LC-ωPBE-D3(BJ)/SMD//B3LYP-D4 predicts that the reaction of the F⁻ anion with the silicon nitride model compound Si(NH2)3-NH2 to break the Si–N bond under aqueous conditions (1 explicit waters beyond the reactants, c(etchant) = 1 mol/L, associative) (remark: this method missed its lab check; with so few waters the separated reactants lie too high, so the etchant seems too reactive) has a complexation free energy at 25 °C (reactant complex minus separated reactants) of 22.2 kJ mol⁻¹, a ΔG‡(TS1) vs. separated reactants (Si–F formation, 25 °C) of 57.5 kJ mol⁻¹, a Gibbs free energy of the first intermediate (adduct) relative to the separated reactants at 25 °C of 36.3 kJ mol⁻¹, a G_rel of the 2nd TS (H transfer, 25 °C, reference: reactants at infinite separation) of 35.4 kJ mol⁻¹, a relative free energy at 25 °C of the adduct formed as the second intermediate, with the sum of the isolated reactants set to zero of 33.9 kJ mol⁻¹ and a ΔG(TS3, Si–N cleavage) vs. separated reactants at 25 °C of 69.7 kJ mol⁻¹.
TASK gives interstitial Cu near the interface of amorphous Al2O3 on amorphous InGaZn4O7 (1.8 Å into the amorphous Al2O3 from interface 1, bonded to 4 O at charge +3, bonded to 4 O at charge +1) (remark: one site in one model; not converged with the cell's size; the same calculation in HSE06 missed its lab check) a U_eff (q = +2) of 1.73 eV.
transition-state theory on r2SCAN+rVV10 predicts that the etch step (*Ge)3GeF + MeOH(g) → (*Ge)3Ge(OCH3) + HF(g) (MeOH replacing F) on Ge(111) capped by a monolayer of F, one on each topmost Ge (1.25 nm² surface cell) (remark: this method missed its lab check on barriers; the products lie above the transition state) has a log10 of the reaction rate per free site (s⁻¹) from the gas at 1 Torr and 25 °C of 3.7, a log10 of the reaction rate per free site (s⁻¹) from the gas at 1 Torr and 250 °C of 2.4, a log10 of the reaction rate per free site (s⁻¹) from the gas at 1 Torr and 600 °C of 1.9, a log10 k_ads→TS (s⁻¹) at 25 °C, adsorbed state as reactant of 5.2, a log10 k_ads→TS (s⁻¹) at 250 °C, adsorbed state as reactant of 8.3 and a log10 k_ads→TS (s⁻¹) at 600 °C, adsorbed state as reactant of 10.0.
HSE predicts that La on Hf's site next to La on Hf's site in HfO2 (Pca21) (charge -1, spin 1/2, about C1 symmetry, nucleus: Hf with 7 O at 2.10 to 2.15 Å, 2.13 Å from the atom with the most spin) (remark: this charge is never the stable one; the defect's images may have set the spin's place; the electron may be partly the host's own; the isotropic part lacks core polarization) has an A_iso(¹⁷⁷Hf) of -15.1 MHz and an axial part (A∥ − A_iso)/2 of the ¹⁷⁷Hf hyperfine tensor of -0.49 MHz.
r2SCAN+rVV10 gives a freestanding (101)-oriented tetragonal Hf0.5Zr0.5O2 (P42/nmc) thin film with a thickness of 6 cation layers (indexed on a 3.6 × 3.6 × 5.2 Å cell, Hf and Zr in alternate planes, with 2 H2O taken up on each face, doped with 2 N for O and 1 O vacancy per 45 Å² cell, dopants in the outermost cation layer at the face with the higher vacuum level before doping) (remark: not checked against measurements; sensitive to the arrangement of H) a change in the vacuum-level step ΔE_vac due to doping (high-E_vac minus low-E_vac surface, labeled before doping) of -0.65 eV.
RPBE ΔSCF on r2SCAN+rVV10 geometries predicts that a C atom (bonded to 2 C and 2 Co) of intact adsorbed dicobalt hexacarbonyl tert-butylacetylene on pristine (010) facet of Pnma NiSi (smallest lattice constant b) (at a coverage of 0.44/nm²) (remark: not checked against measurements; the thin slab distorts; the surface is metastable, as it has a lower form; partly dissociated, with a bond stretched by over 18%; a bond of the surface opens) has a core-level C 1s binding-energy shift (relative to C bonded to 2 C and 2 Co in gaseous CCTBA, after adding the adsorbate-free surface's work function) of -2.18 eV.
r²SCAN predicts that an O atom (bonded to 1 In and 2 Ga; 3.00 Å from the defect) at interstitial H (charge -1; as a hydroxyl; nearest metals Ga at 2.4 Å, In at 2.5 Å, In at 2.8 Å, In at 3.0 Å and In at 3.6 Å) in amorphous mixed oxide of indium, gallium and zinc in the atomic proportions 3:2:1 (remark: not checked against measurements; a learned potential made the glass; it may ionize in a larger cell; metals trap two of the electrons, and in HSE06 such forms are almost never as stable as charge +1; without the cell's charged background, about 0.2 eV higher per unit of positive charge; with the core hole its sign may differ) has an initial-state contribution to the O 1s binding energy shift from the average over O atoms in the defect-free film of -0.09 eV and an O 1s binding energy shift without final-state effects, relative to the same atom in the absence of the defect of 0.10 eV.
rev-vdW-DF2 gives *HCOOH → *COOH + *H on PF3*-precovered Ir(111), 2.9 PF3* nm⁻² (surface cell area 1.03 nm²) (remark: this method missed its lab check on clean surfaces' barriers; any barrier to entering the layer is left out) a saddle-point energy with respect to the gaseous reactant of -0.15 eV.
r2SCAN on HSE06 geometries predicts that substitutional Sc on the Zr site paired with an O-site vacancy in monoclinic ZrO2 (charge +2, spin 1/2, on the O site with 3 Zr at a mean 2.09 Å, about C1 symmetry, nucleus: Sc with 6 O at 2.04 to 2.17 Å, part of the defect, 2.17 Å from the atom with the most spin) (remark: transition-metal guests' couplings missed their lab check) has an isotropic ⁴⁵Sc hyperfine coupling constant A_iso of -14.9 MHz and a b(⁴⁵Sc) (where A∥ = a + 2b) of 1.48 MHz.
ωB97M-V/SMD//B3LYP-D4 gives the first saddle point for oxidation of the Ge-Si bond of GeH(OH)2-SiH3, a cluster model of SiGe, by H2SO5 in water (3 further explicit waters, etchant at 1 mol/L, its parts already together, multistep oxidation; at this point: Si-O forms and 2 H transfers) a WBI of the Ge–Si bond to the leaving group of 0.86, an IAO partial charge of the central Ge of 0.94 e and a leaving Si atom charge (IAO) of 0.59 e.
LAK on r2SCAN geometries predicts that a Zn atom (bonded to 4 O at 1.92 to 2.06 Å) in amorphous In-Ga-Zn oxide (In:Ga:Zn = 2:1:3) (defect-free, quenched sample 7) (remark: such values missed their lab check; a learned potential made the glass) has a QCC C_Q for Zn-67 of 24.6 MHz.
detailed balance with unit sticking on optB88-vdW//rev-vdW-DF2 predicts that Al(CH3)I2 adsorbed on the Al/Cu-terminated (001) surface of η2-CuAl, indexed with b < c < a (remark: the same calculation in rev-vdW-DF2 missed its lab check on binding energies) has a desorption rate constant at 200 °C, log10(k/s⁻¹) of -6.9, a desorption rate constant at 300 °C, log10(k/s⁻¹) of -2.7 and a desorption rate constant at 400 °C, log10(k/s⁻¹) of 0.3.
RPBE predicts that palladium diffusion along the Σ5 (310)[001] symmetric tilt grain boundary in fcc copper (remark: the same calculation in r2SCAN missed its lab check) has a migration energy of the Pd–vacancy pair on Cu sites along [001] of 0.81 eV, a migration energy of the Pd–vacancy pair on Cu sites along [1-30] of 0.97 eV, an activation energy for migration of the Pd interstitial or interstitialcy along [001] of 0.95 eV and an activation energy for migration of the Pd interstitial or interstitialcy along [1-30] of 1.03 eV.
RPBE//rev-vdW-DF2 gives the reaction AlClI3* → AlI3* + Cl* on Al-terminated D023-ZrAl3(110) (remark: an earlier saddle may be higher) an activation energy from the adsorbed reactant of 0.90 eV.
LAK on r2SCAN geometries gives an In atom (bonded to 5 O and 1 H; to 6 O without the defect; 2.01 Å from the defect) at an O vacancy holding one H (charge +1; as H on metal; the missing O was bonded to 3 In and 1 Zn; nearest metals In at 2.1 Å, In at 2.2 Å, Zn at 2.6 Å, In at 2.7 Å and Zn at 2.9 Å) in amorphous In-Ga-Zn oxide (In:Ga:Zn = 3:1:1) (remark: such values missed their lab check, which had only other elements; a learned potential made the glass) an indium-115 quadrupolar coupling C_Q of -112 MHz.
r²SCAN predicts that substitutional Be on the C site in 4H-SiC (4H, q = +4, C site (4 × Si at 1.89 Å)) (remark: such values missed their lab check) has a mean initial-state C 1s binding energy shift of 3 atoms at 2.3 Å from the defect centre, relative to the pristine crystal of 2.59 eV, a mean initial-state C 1s binding energy shift of 3 atoms at 3.2 Å from the defect centre, relative to the pristine crystal of 1.74 eV and a mean initial-state C 1s binding energy shift of 2 atoms at 3.9 Å from the defect centre, relative to the pristine crystal of 1.71 eV.
r2SCAN+rVV10 predicts that a zero-bias junction of w-Al0.67Sc0.33N(0001) with Ti-terminated TiN(111) on both sides (8 cation planes thick, ordered alloy with zigzag chains of the rarer cation, rock-salt TiN strained to fit the film, abrupt single-domain model, polarized from bottom to top, with one N vacancy in the layer of cation plane 3 from the bottom, one per 55 Å², neutral cell) (remark: not checked against measurements; the electrode is strained by up to 5.6%) has a vacancy–Sc NN distance in the optimized structure of 2.12 Å and a vacancy–Al NN distance in the optimized structure of 1.93 Å.
r²SCAN predicts that Ti diffusion along the Σ13 (31-40)[0001] symmetric tilt grain boundary in hcp Ru (remark: this method missed its lab check; may depend on the cell's width) has an activation energy difference relative to bulk diffusion, along the easiest direction of -1.93 eV and an Ea,gb(min) − Ea,bulk + ΔE_seg of -2.74 eV.
HSE gives substitutional Ru on the In site in InP (spin magnetic moments of 0 and 1 μB in charge states +1 and 0, respectively) a total mass-weighted distortion ΔQ (+1/0) of 2.51 amu^½ Å and a maximum displacement of any atom between the q = +1 and q = 0 geometries of 0.14 Å.
HSE06 on r2SCAN+rVV10 geometries gives ZrO2 (polar orthorhombic Pca2₁) doped with Al on 12.5% of the cation sublattice and charge-balanced by vacancies on 3.12% of O sites (εxx = εyy = +2% referred to the polar phase's (111) plane, this phase's own lowest-energy orientation, one SQS realization, Zr28Al4O62) (remark: not checked against measurements; the polar phase is strongly distorted; the best-oriented polar phase is strongly distorted) an energy relative to the polar orthorhombic Pca2_1 film of 0.0 meV per formula unit.
PBEsol at r2SCAN's lattice gives a N interstitial in GaAs (charge +1, Cs symmetry, local vibrational mode: the highest of 3, mainly a stretch of Ga-N) (remark: the structure may be metastable in r2SCAN) a harmonic wavenumber for a supercell of 64 lattice sites with single-k-point sampling of 660 1/cm.
HSE gives Ag on Zn's site next to a vacancy of Zn in wurtzite ZnO (P63mc) (charge 0, spin 1/2, about Cs symmetry, nucleus: O with 4 Zn at 1.97 to 1.98 Å, 2.98 Å from the atom with the most spin, mean of 2 alike) a smallest-magnitude principal value of the ¹⁷O hyperfine tensor of 1.35 MHz, a ¹⁷O A-tensor eigenvalue of intermediate magnitude of 1.44 MHz, a ¹⁷O principal hyperfine coupling constant (largest in magnitude) of -14.8 MHz and a core-polarization contribution to the ¹⁷O isotropic hyperfine coupling constant of 4.42 MHz.
DD-RSH-CAM predicts that substitutional N on the S site in stibnite Sb2S3 (Wyckoff position 4c, coordinated by 3 Sb at an average distance of 2.75 Å) (remark: this charge state isn't settled) has a nearest-neighbour distance dNN of N (neighbour: Sb), charge -1 of 2.09 Å and a distance of the N atom from the lattice site, charge -1 of 0.72 Å.
r2SCAN on r2SCAN+rVV10 geometries gives one He atom in La2Si2O7 in non-crystalline form (lowest-energy solute site in one amorphous cell, centred 2.43 Å from the nearest atom of the solute-free host, minimum solute–host separation r(He–O) = 2.54 Å) (remark: not checked against measurements; a learned potential made the glass) an incorporation energy relative to the isolated gas species (negative if bound) of 0.17 eV.
HSE gives an O vacancy with added NH near the interface of SiO2 on Si(001) (model 2) (z = 1.4 Å into amorphous SiO2, with z = 0 at interface 1) (remark: one site in one model; shallow levels aren't counted) a thermodynamically stable charge state across the entire band gap of Si of 0.00 e.
r2SCAN-D4/SMD//B3LYP-D4 predicts that NH2O⁻ attack on Si(SiH3)F2-H (a cluster representing silicon) with Si–H cleavage in water (explicit solvation by 3 further H2O, 1 mol dm⁻³ etchant, by an associative mechanism) (remark: this method missed its lab check; the change with temperature is unreliable) has a log10 of the Eyring rate constant per bond (s⁻¹) at 80 °C and 1 M etchant of 6.7.
PBEsol on HSE06 geometries predicts that substitutional C on the N site paired with substitutional Mg on the Si site in β-Si3N4 (charge 0, spin 1/2, on the N site with 3 Si at a mean 1.73 Å, about C1 symmetry, nucleus: C with 1 N at 1.53 Å, 2 Si at 1.91 Å and 1 Mg at 2.27 Å, part of the defect and with the most spin) has an A_iso(¹³C) of 62.4 MHz, a dipolar ¹³C hyperfine coupling constant T (A∥ = a_iso + 2T) of 58.8 MHz and a spin density integrated over the atom's Voronoi cell of 0.589 electrons.
RPBE on rescaled r2SCAN geometries predicts that a free-standing 2.96 nm thick (101) film of Pt2Si (I4/mmm) (27 atomic layers, both faces Pt-terminated and cut 0.82 Å above the next Si layer, 300 K, current along [1-1-1]) (remark: not checked against measurements) has a ballistic conductance per unit width for a Fermi level shift of -0.2 eV of 17.9 G₀/nm, a ballistic conductance per unit width for a Fermi level shift of -0.1 eV of 18.1 G₀/nm, a ballistic conductance per unit width for a Fermi level shift of +0.1 eV of 18.2 G₀/nm and a ballistic conductance per unit width for a Fermi level shift of +0.2 eV of 18.9 G₀/nm.
r²SCAN gives BeSe (F-43m) a net Bader charge of Be on the site with 4 Se nearest neighbors of 1.61 e and a net Bader charge of Se on the site with 4 Be nearest neighbors of -1.61 e.
HSE predicts that wurtzite Zn0.67Mg0.33O with Se on 4.17% of the anion sites (stress-free, one quasi-random Zn32Mg16O46Se2 cell) (remark: this method missed its lab check) has a theoretical bandgap energy (counting any defect levels) of 2.77 eV.
r2SCAN+rVV10 gives the band of the bend of CH bonded to two C and Hf (the 5th highest in wavenumber of 5 such; 3 modes per cell) at the reacting site before the step O-Hf(C5H5)(OH)2* + H2O → O-Hf(OH)3* + CpH (earlier: HfCp(NMe2)3 binds at O-H and loses NMe2 as HNMe2, then H2O replaces the grafted group's NMe2 with OH, releasing HNMe2 (twice)) on hydroxylated (101) face of α-cristobalite SiO2 with 4.9 OH nm⁻² present as single silanols (cell area 1.6 nm²) (remark: such values missed their lab check in r2SCAN+rVV10) a harmonic wavenumber of the lowest mode in the band of 809 1/cm and a highest harmonic frequency in the band of 825 1/cm.
r2SCAN+rVV10 predicts that a parallel bilayer of H-WTe2 on PtS2 sliding from AbC AbA to AbC BcB stacking (stacking notation starts at the bottom, capitals mark anions, common in-plane lattice imposed on the layers) (remark: not checked against measurements) has a sliding barrier (out of AbC BcB stacking) of 27.54 meV per unit cell, a sliding barrier per area (out of AbC BcB stacking) of 2.547 meV/Å², a sliding barrier (out of AbC AbA stacking) of 10.57 meV per unit cell and a peak interlayer shear stress (out of AbC BcB stacking) of 531 MPa.